Simulation summary

defect spinel Zn2Ti3O8 / r2SCANh / volume: 11.2 Å³ per atom
Li2MgHfO4 (I-4m2) / PBE / magnetic moment: 0.00 μB per atom
CaFe2O4 (Fd-3m) / r2SCAN / formation energy: -2.05 eV per atom; vs expt.: CaFe2O4 (Pnma): formation enthalpy = -2.1862 eV/atom (298 K)
AgH2F4 (#14) / r2SCAN / largest atomic moment: 0.50 μB / magnetisation: 0.00 T / lead of parallel spins over the best other order: -69 meV per magnetic atom
CaEu2H6 (#139) / r2SCAN+rVV10 (remark: the magnetic order is undecided) / largest atomic moment: 6.54 μB / magnetisation: 1.28 T / size of the spin polarisation at Fermi level: 86 % / lead of parallel spins over the best other order: 0.0 meV per magnetic atom
Ba2HgAs2 (#36) / r2SCAN / formation energy: -1.08 eV per atom
MnCrO4 (manganese chromate) (#109) / r2SCAN+U / formation energy: -1.94 eV per atom
RbNaIn2Te4 (I422), temperature: 300, doping: 20 / r2SCAN / complexity factor with 10²⁰ electrons per cm³ at 300 K: 1.0 / ratio of the best axis's peak power factor with electrons at 300 K to the worst axis's at that doping: 1.3 / complexity factor with 10²⁰ holes per cm³ at 300 K: 2.5 / ratio of the best axis's peak power factor with holes at 300 K to the worst axis's at that doping: 1.3
BiTe2O5Br (#123) / r2SCAN+rVV10 / magnetic moment: 0.00 μB per atom
YAcSeS2 (#36) / r2SCAN+rVV10 / magnetic moment: 0.00 μB per atom
Ca2NiO2(PO4) (#36) / r2SCAN+U / magnetic moment: 0.00 μB per atom
ZnMnF4 (#109) / r2SCAN / density: 4.43 g/cm³ / cohesive energy: 4.11 eV/atom
NdAl3C3 (#187) / r2SCAN+rVV10 / formation energy: -0.33 eV per atom
Cs3TlTeS (P21/m) / optB86b-vdW / density: 5.18 g/cm³ / energy above competing phases: 29 meV/atom
GaCH3Cl2 (#12) / r2SCAN+D4 / calculated least direct gap: 5.18 eV
HfTi2Cr3Ge3 (#14) / r2SCAN / magnetic moment: 0.00 μB per atom